First-principles data

[DFT-r2SCAN] Al2S2Te (I41md, #109): hole eff. mass (directional harmonic avg.) = 1.765 m₀
[TPSS] NaAsTe2 (R3m, #160): hole eff. mass (directional harmonic avg.) = 0.584 m₀
[DFT-PBEsol] ordered Cs2Se0.5Te0.5 (R-3m, #166) (remark: doubtful): hole eff. mass (directional harmonic avg.) = 1.982 m₀
[DFT (LDA)] CaMgSn2O6 (R3) (remark: doubtful): hole eff. mass (directional harmonic avg.) = 3.076 m₀
[DFT-PBEsol] ordered BaS0.25Se0.75 (R-3m, #166): hole eff. mass (directional harmonic avg.) = 0.490 m₀, Voigt–Reuss–Hill shear modulus = 23.50 GPa, VRH Young's modulus = 59.36 GPa, single-crystal elastic constant C11 = 71.22 GPa, single-crystal elastic constant C12 = 22.99 GPa
[DFT-HSE06] CsScTe2 (C2/c, #15): hole eff. mass (directional harmonic avg.) = 1.172 m₀
[LAK] MgCd2HgSSe3 (Pm, #6): hole eff. mass (directional harmonic avg.) = 0.331 m₀, mixing enthalpy with respect to Amm2 Cd3HgSSe3 and Amm2 Mg3HgSSe3 = 2.833 meV/atom
[optB88-vdW] Rb2KInI2Br2 (P2/m, #10) (remark: doubtful): hole eff. mass (directional harmonic avg.) = 1.397 m₀
[vdW-DF2] In2SrF4 (I4/mmm, #139): hole eff. mass (directional harmonic avg.) = 1.534 m₀, Voigt–Reuss–Hill shear modulus = 12.87 GPa, VRH Young's modulus = 31.31 GPa, single-crystal elastic constant C11 = 49.22 GPa, single-crystal elastic constant C12 = 24.97 GPa
[AM05] Sr3ZnO4 (Cmmm, #65) (remark: doubtful): hole eff. mass (directional harmonic avg.) = 0.798 m₀
[MGGAC] K3RbAu2Sb2 (Pm, #6): hole eff. mass (directional harmonic avg.) = 1.519 m₀
[DFT-PBEsol] Ba4BiSb3O10 (P1, #1): hole eff. mass (directional harmonic avg.) = 1.726 m₀, Voigt–Reuss–Hill shear modulus = 23.51 GPa, VRH Young's modulus = 60.44 GPa, maximum zone-centre phonon frequency ω_max of the modelled cell = 628.8 cm⁻¹, mixing enthalpy with respect to P21/c Ba2Bi2O5 and P21/c Ba2Sb2O5 = -6.189 meV/atom, polycrystalline Poisson's ratio ν (Hill average) = 0.285